Compound & Space group & observed & Functional & Remark & E$_{form}$ [eV per atom] \\
\hline
Sn$_2$H$_6$Cl$_5$SeTa & Cmc2$_1$ & - & r2SCAN+D3(BJ)+SOC & doubtful: it includes the strain energy of another functional's geometry & -0.57 \\
BaTeF$_6$ & C2/m & - & DFT-PBEsol & - & -2.70 \\
alpha-zinc pyrovanadate & - & - & DFT-HSE06 & doubtful: it includes the strain energy of another functional's geometry & -2.14 \\
LaPt & P63/mmc & LaPt (Cmcm): formation enthalpy -199 kJ/mol (298 K, high temperature calorimetry) & DFT-r2SCAN & - & -1.23 \\
BeCd$_6$Te$_7$ & R3 & - & WC & doubtful: it includes the strain energy of another functional's geometry & -0.35 \\
Co$_4$ZnIn$_3$ & P4/mmm & - & r2SCAN+rVV10 & - & 0.20 \\
lithium permanganate (LiMnO$_4$) & Cmcm & - & DFT-r2SCAN & - & -1.52 \\
MoSn$_2$S$_6$ & P-31m & - & DFT (LDA) & doubtful: it includes the strain energy of another functional's geometry & -0.55 \\